First-principles data

At the PBE level, the alpha-cristobalite silica(001) surface (P41212) (film thickness 8.6 Å) (remark: doubtful: it includes the strain energy of another functional's geometry) shows a surface energy of 2.03 J/m2. As measured, SiO2 (phase not stated) has a mean surface energy of 0.287 J/m².
According to PBEsol, the MnP-type platinum silicide(001) surface (film thickness 8.9 Å) has a surface energy of 1.73 J/m2.
At the PBE level, the (001) surface of cubic Na3SbSe4 (I-43m) (18.5 Å film) (remark: doubtful: it includes the strain energy of another functional's geometry) shows a surface energy of 0.16 J/m2.
At the PBE level, the CdZn4S5(11-20) surface (R3m) (film thickness 5.8 Å) (remark: doubtful: it includes the strain energy of another functional's geometry) shows a surface energy of 0.48 J/m2.